* Hf2NbZr3Zn6 [Cmm2]: SevenNet-0 (machine-learned potential) isotropic shear modulus μ (Hill approximation) 12.61 GPa, Young's modulus (Voigt–Reuss–Hill average) 35.75 GPa, highest Γ-point phonon frequency of the simulation cell 177.3 1/cm, energy relative to the composition-weighted average of HfZrZn2 and NbZrZn2 in their P4mm forms 0.410 meV per atom, isotropic Poisson ratio (VRH) 0.417, longitudinal sound speed in the polycrystalline material 3.262 km s⁻¹
* BiBr3 [C2/m]: PBE+D3(BJ) isotropic shear modulus μ (Hill approximation) 5.30 GPa, Young's modulus (Voigt–Reuss–Hill average) 13.64 GPa, isotropic Poisson ratio (VRH) 0.287